Relaxed structures from a DFT study of MoOCl4 adsorbed on bare monoclinic ZrO2(-111)

They can include metastable forms and reference structures, such as a clean host or a free molecule. Learned potentials proposed many of the starting structures, and made any amorphous part.

A slab (Cl4MoO73Zr36), relaxed in r2SCAN+rVV10 with the first 36 atoms held:
114
Lattice="11.9703 0 0 -4.9808 11.1149 0 0 0 30" pbc="T T F"
O 8.003 3.232 5
O 2.352 6.937 5
O -3.298 10.642 5
O 10.682 0.442 5.446
O 5.032 4.147 5.446
O -0.619 7.852 5.446
O 4.436 0.532 5.537
O -1.214 4.237 5.537
O 5.106 7.942 5.537
O 8.232 0.659 5.926
Zr 9.528 2.347 5.899
O 2.582 4.364 5.926
Zr 3.877 6.052 5.899
O -3.069 8.069 5.926
Zr -1.773 9.757 5.899
O 1.8 2.027 6.142
O 8.12 5.732 6.142
O 2.47 9.437 6.142
Zr 3.832 2.599 6.155
Zr -1.819 6.304 6.155
Zr 4.501 10.009 6.155
Zr 6.307 0.128 6.431
Zr 0.589 0.353 6.428
Zr 0.657 3.833 6.431
Zr 6.909 4.058 6.428
Zr 6.976 7.538 6.431
Zr 1.258 7.763 6.428
O 5.876 2.143 6.948
O 0.226 5.848 6.948
O 6.546 9.553 6.948
O -0.562 2.257 7.149
O 5.758 5.962 7.149
O 0.108 9.667 7.149
O 8.593 3.098 7.498
O 2.943 6.803 7.498
O -2.708 10.508 7.498
O 3.778 2.955 8.133
O -1.877 6.657 8.14
O 4.443 10.38 8.137
O 6.699 0.216 8.515
O 1.041 3.917 8.515
O 7.365 7.628 8.512
O 0.243 0.31 8.744
O 6.561 4.008 8.735
O 0.913 7.718 8.739
Zr 5.546 2.063 9.047
Zr -0.109 5.781 9.048
Zr 6.201 9.491 9.074
O 4.252 0.469 9.198
O -1.397 4.177 9.212
O 4.915 7.881 9.18
Zr -0.293 2.302 9.319
Zr 6.049 6.008 9.28
Zr 0.403 9.711 9.297
Zr 8.613 3.616 9.506
Zr 2.968 7.321 9.519
Zr -2.678 10.974 9.486
O 9.742 1.736 9.624
O 4.092 5.431 9.596
O -1.552 9.125 9.586
Zr 2.814 3.861 9.731
Zr 8.473 0.111 9.783
Zr -2.858 7.541 9.765
O 1.802 1.874 10.046
O 8.094 5.604 10.058
O 2.446 9.303 10.08
O 7.305 1.985 10.3
O 1.643 5.685 10.291
O -3.989 9.388 10.3
O 4.565 2.945 10.656
O -1.086 6.643 10.675
O 5.201 10.323 10.667
O 6.06 6.535 11.294
O 0.423 10.228 11.322
O -0.216 2.816 11.373
O 3.247 7.327 11.646
O -2.356 11.052 11.643
O 8.926 3.691 11.65
O 2.453 3.741 11.826
O 8.116 0.052 11.898
O -3.204 7.479 11.857
Zr 1.558 1.74 12.162
O 0.204 0.198 12.383
Zr 7.666 2.075 12.362
Zr 7.731 5.584 12.36
Zr 2.024 5.744 12.376
Zr 2.113 9.235 12.373
Zr -3.625 9.489 12.42
Zr 4.518 3.327 12.636
O 6.543 3.888 12.591
Zr -1.13 7.016 12.653
O 0.895 7.542 12.652
Zr 5.176 10.735 12.744
O 5.772 1.55 12.94
Zr -1.315 3.596 12.914
Zr 5.121 7.282 12.9
O 6.442 8.955 12.867
O 0.136 5.15 12.957
Zr -0.492 10.95 12.95
O 9.559 1.749 13.17
O 3.899 5.35 13.25
O -1.674 9.02 13.195
O 3.315 1.781 13.282
O -2.349 5.473 13.318
O 3.973 9.118 13.328
O 6.64 6.373 13.793
O 1.024 10.05 13.814
O 0.374 2.349 13.897
Cl -3.149 10.931 15.132
Cl 5.681 11.068 15.285
Mo 0.543 1.813 15.637
Cl -1.249 3.534 15.678
O 1.949 2.608 16.041
Cl -0.124 1.511 17.806

A slab (Cl4MoO73Zr36), relaxed in r2SCAN+rVV10 with the first 36 atoms held:
114
Lattice="11.9703 0 0 -4.9808 11.1149 0 0 0 30" pbc="T T F"
O 8.003 3.232 5
O 2.352 6.937 5
O -3.298 10.642 5
O 10.682 0.442 5.446
O 5.032 4.147 5.446
O -0.619 7.852 5.446
O 4.436 0.532 5.537
O -1.214 4.237 5.537
O 5.106 7.942 5.537
O 8.232 0.659 5.926
Zr 9.528 2.347 5.899
O 2.582 4.364 5.926
Zr 3.877 6.052 5.899
O -3.069 8.069 5.926
Zr -1.773 9.757 5.899
O 1.8 2.027 6.142
O 8.12 5.732 6.142
O 2.47 9.437 6.142
Zr 3.832 2.599 6.155
Zr -1.819 6.304 6.155
Zr 4.501 10.009 6.155
Zr 6.307 0.128 6.431
Zr 0.589 0.353 6.428
Zr 0.657 3.833 6.431
Zr 6.909 4.058 6.428
Zr 6.976 7.538 6.431
Zr 1.258 7.763 6.428
O 5.876 2.143 6.948
O 0.226 5.848 6.948
O 6.546 9.553 6.948
O -0.562 2.257 7.149
O 5.758 5.962 7.149
O 0.108 9.667 7.149
O 8.593 3.098 7.498
O 2.943 6.803 7.498
O -2.708 10.508 7.498
O 3.774 2.954 8.135
O -1.878 6.662 8.14
O 4.448 10.386 8.136
O 6.699 0.217 8.515
O 1.045 3.915 8.513
O 7.365 7.629 8.512
O 0.243 0.309 8.739
O 6.56 4.011 8.729
O 0.914 7.72 8.746
Zr 5.541 2.063 9.046
Zr -0.108 5.781 9.044
Zr 6.211 9.484 9.071
O 4.251 0.469 9.203
O -1.397 4.174 9.198
O 4.914 7.883 9.173
Zr -0.287 2.293 9.299
Zr 6.045 6.009 9.28
Zr 0.399 9.717 9.315
Zr 8.609 3.621 9.494
Zr 2.966 7.324 9.523
Zr -2.683 10.974 9.495
O 9.749 1.732 9.631
O 4.09 5.434 9.602
O -1.55 9.123 9.592
Zr 2.81 3.858 9.739
Zr 8.465 0.116 9.773
Zr -2.863 7.548 9.776
O 1.798 1.873 10.068
O 8.089 5.607 10.059
O 2.448 9.312 10.087
O 7.302 1.988 10.297
O 1.643 5.686 10.298
O -3.989 9.392 10.303
O 4.572 2.959 10.65
O -1.094 6.62 10.673
O 5.191 10.306 10.666
O -0.202 2.844 11.347
O 6.063 6.555 11.293
O 0.431 10.242 11.34
O 8.935 3.684 11.615
O 3.258 7.34 11.649
O -2.352 11.055 11.64
O 2.452 3.745 11.835
O 8.143 0.074 11.901
O -3.214 7.479 11.872
Zr 1.566 1.73 12.203
O 0.175 0.231 12.328
Zr 7.661 2.081 12.366
Zr 7.736 5.602 12.365
Zr 2.04 5.744 12.387
Zr 2.103 9.25 12.384
Zr -3.585 9.502 12.469
Zr 4.535 3.346 12.628
O 6.56 3.9 12.582
Zr -1.107 6.992 12.645
O 0.918 7.532 12.661
Zr 5.195 10.733 12.696
Zr -1.319 3.593 12.811
Zr 5.124 7.299 12.895
O 6.452 8.986 12.883
O 5.789 1.559 12.954
O 0.153 5.129 12.988
Zr -0.52 10.947 12.996
O -1.566 8.955 13.073
O 3.35 1.811 13.248
O 9.559 1.803 13.237
O 3.921 5.368 13.245
O -2.343 5.436 13.328
O 3.986 9.144 13.34
O 6.645 6.391 13.793
O 1.033 10.063 13.831
O 0.299 2.374 13.948
Cl -2.939 10.81 14.725
Cl 10.809 0.052 15.342
Mo 0.243 2.009 15.741
Cl 2.134 3.301 16.02
O -0.975 3.034 16.218
Cl 0.798 0.914 17.676
